DFT results

r²SCAN gives Fe₂Ir₄Pt₃ (C2/m) (on the lattice of Fe2Ir4Ni3) a density of states within about 0.2 eV of the Fermi level of 0.836 states/eV per atom, a spin polarisation near the Fermi level of 4.42 % and a largest spin moment on one atom of 2.809 μB.
rSCAN gives ordered Ta₀.₅Nb₀.₅C (P3̄m1) (at 12 GPa) (remark: doubtful) a density of states within about 0.2 eV of the Fermi level of 0.445 states/eV per atom.